Simulation summary

Y3BiS6 (P2_1/m) | r2SCAN+rVV10 | electrons' least distance to the next band, among the states near their edge 0.13 eV | electron mass in the lightest direction 0.47 mₑ | electron mass in the heaviest direction 40.99 mₑ | distance from the electrons' edge to the other spin's 0.00 eV | electrons' distance to the next band at their edge 0.36 eV | holes' least distance to the next band, among the states near their edge 0.05 eV
Ge3N4 (P31c) | r2SCAN+rVV10 | electrons' least distance to the next band, among the states near their edge 1.54 eV | electron mass in the lightest direction 0.26 mₑ | electron mass in the heaviest direction 0.27 mₑ | distance from the electrons' edge to the other spin's 0.00 eV | electrons' distance to the next band at their edge 1.65 eV | holes' least distance to the next band, among the states near their edge 0.37 eV
SrInAlSe4 (P4/nbm) | r2SCAN+rVV10 | electrons' least distance to the next band, among the states near their edge 2.08 eV | electron mass in the lightest direction 0.17 mₑ | electron mass in the heaviest direction 0.42 mₑ | distance from the electrons' edge to the other spin's 0.00 eV | electrons' distance to the next band at their edge 2.27 eV | holes' least distance to the next band, among the states near their edge 0.00 eV
ScPS4 (P-1) | r2SCAN+rVV10 | electrons' least distance to the next band, among the states near their edge 0.52 eV | electron mass in the lightest direction 0.81 mₑ | electron mass in the heaviest direction 5.08 mₑ | distance from the electrons' edge to the other spin's 0.00 eV | electrons' distance to the next band at their edge 0.70 eV | holes' least distance to the next band, among the states near their edge 0.01 eV
MgZnSe2 (P-4m2) | r2SCAN+rVV10 | electrons' least distance to the next band, among the states near their edge 0.99 eV | electron mass in the lightest direction 0.17 mₑ | electron mass in the heaviest direction 0.19 mₑ | distance from the electrons' edge to the other spin's 0.00 eV | electrons' distance to the next band at their edge 1.06 eV | holes' least distance to the next band, among the states near their edge 0.00 eV
NbMoO4 (Cmmm) | r2SCAN+U+rVV10 | electrons' least distance to the next band, among the states near their edge 0.73 eV | electron mass in the lightest direction 0.45 mₑ | electron mass in the heaviest direction 4.45 mₑ | distance from the electrons' edge to the other spin's 0.00 eV | electrons' distance to the next band at their edge 0.82 eV | holes' least distance to the next band, among the states near their edge 0.21 eV
LaGeS3 (P2_1/c) | r2SCAN+rVV10 | electrons' least distance to the next band, among the states near their edge 0.06 eV | electron mass in the lightest direction 0.64 mₑ | electron mass in the heaviest direction 5.96 mₑ | distance from the electrons' edge to the other spin's 0.00 eV | electrons' distance to the next band at their edge 0.24 eV | holes' least distance to the next band, among the states near their edge 0.28 eV
SnSeS (P21/c) | r2SCAN+rVV10 | electrons' least distance to the next band, among the states near their edge 0.49 eV | electron mass in the lightest direction 0.25 mₑ | electron mass in the heaviest direction 0.34 mₑ | distance from the electrons' edge to the other spin's 0.00 eV | electrons' distance to the next band at their edge 0.59 eV | holes' least distance to the next band, among the states near their edge 0.09 eV
CdZnSe2 (P-4m2) | r2SCAN+rVV10 | electrons' least distance to the next band, among the states near their edge 2.03 eV | electron mass in the lightest direction 0.11 mₑ | electron mass in the heaviest direction 0.12 mₑ | distance from the electrons' edge to the other spin's 0.00 eV | electrons' distance to the next band at their edge 2.12 eV | holes' least distance to the next band, among the states near their edge 0.00 eV
Zn2BeO3 (Imm2) | DFT (r2SCAN) (remark: or more) | electrons' least distance to the next band, among the states near their edge 5.00 eV | electrons' distance to the next band at their edge 5.00 eV
MgMo2O4 (Fd-3m) | r2SCAN+U+rVV10 | electrons' least distance to the next band, among the states near their edge 0.27 eV | electron mass in the lightest direction 0.55 mₑ | electron mass in the heaviest direction 0.55 mₑ | distance from the electrons' edge to the other spin's 0.00 eV | electrons' distance to the next band at their edge 0.40 eV | holes' least distance to the next band, among the states near their edge 0.10 eV
NaInGeSe4 (P2_1/c) | r2SCAN+rVV10 | electrons' least distance to the next band, among the states near their edge 0.16 eV | electron mass in the lightest direction 0.24 mₑ | electron mass in the heaviest direction 0.33 mₑ | distance from the electrons' edge to the other spin's 0.00 eV | electrons' distance to the next band at their edge 0.25 eV | holes' least distance to the next band, among the states near their edge 0.00 eV
LiLa(CN2)2 (P21/m) | r2SCAN+rVV10 | electrons' least distance to the next band, among the states near their edge 0.10 eV | electron mass in the lightest direction 1.58 mₑ | electron mass in the heaviest direction 13.04 mₑ | distance from the electrons' edge to the other spin's 0.00 eV | electrons' distance to the next band at their edge 0.32 eV | holes' least distance to the next band, among the states near their edge 0.13 eV
ZnAlAsS (R3m) | r2SCAN+rVV10 | electrons' least distance to the next band, among the states near their edge 1.53 eV | electron mass in the lightest direction 0.20 mₑ | electron mass in the heaviest direction 0.22 mₑ | distance from the electrons' edge to the other spin's 0.00 eV | electrons' distance to the next band at their edge 1.60 eV | holes' least distance to the next band, among the states near their edge 0.00 eV
kesterite Cu2MgSnSe4 | r2SCAN+rVV10 | electrons' least distance to the next band, among the states near their edge 1.51 eV | electron mass in the lightest direction 0.09 mₑ | electron mass in the heaviest direction 0.09 mₑ | distance from the electrons' edge to the other spin's 0.00 eV | electrons' distance to the next band at their edge 1.59 eV | holes' least distance to the next band, among the states near their edge 0.00 eV
RbNd2CuS4 (Cmcm) | r2SCAN+rVV10 | electrons' least distance to the next band, among the states near their edge 0.00 eV | electron mass in the lightest direction 0.31 mₑ | electron mass in the heaviest direction 2.12 mₑ | distance from the electrons' edge to the other spin's 0.00 eV | electrons' distance to the next band at their edge 0.19 eV | holes' least distance to the next band, among the states near their edge 0.00 eV
SrLaAuS3 (Cmcm) | r2SCAN+rVV10 | electrons' least distance to the next band, among the states near their edge 0.29 eV | electron mass in the lightest direction 0.30 mₑ | electron mass in the heaviest direction 0.36 mₑ | distance from the electrons' edge to the other spin's 0.00 eV | electrons' distance to the next band at their edge 0.43 eV | holes' least distance to the next band, among the states near their edge 0.00 eV
PbCN2 (Pnma) | r2SCAN+rVV10 | electrons' least distance to the next band, among the states near their edge 0.00 eV | electron mass in the lightest direction 0.45 mₑ | electron mass in the heaviest direction 0.65 mₑ | distance from the electrons' edge to the other spin's 0.00 eV | electrons' distance to the next band at their edge 0.00 eV | holes' least distance to the next band, among the states near their edge 0.00 eV
Be4TeO7 (F-43m) | a calculation of effective masses (r2SCAN on HSE06's structure, without spin-orbit coupling) (remark: or more) | electrons' least distance to the next band, among the states near their edge 5.00 eV | electrons' distance to the next band at their edge 5.00 eV
Tl2Ge2Se5 (C2/c) | r2SCAN+rVV10 | electrons' least distance to the next band, among the states near their edge 0.05 eV | electron mass in the lightest direction 0.82 mₑ | electron mass in the heaviest direction 1.98 mₑ | distance from the electrons' edge to the other spin's 0.00 eV | electrons' distance to the next band at their edge 0.29 eV | holes' least distance to the next band, among the states near their edge 0.03 eV